Q: What does PBE0-D3(BJ)//ωB97X-D3(BJ) give for the gas-phase electron-impact dissociative ionization e + SiF₃(SH) → SiF₂(SH)⁺ + F + 2e (remark: not checked against measurements)?
A: The thermochemical threshold energy at 0 K is 14.59 eV.

Task: estimate the B2GP-PLYP-D3(BJ)//ωB97X-D3(BJ) result for the reaction AlCl(OH)₂(g) + e⁻ → Al(OH)₂(g) + Cl⁻(g) (remark: not checked against measurements).
Answer: thermochemical threshold energy at 0 K 1.54 eV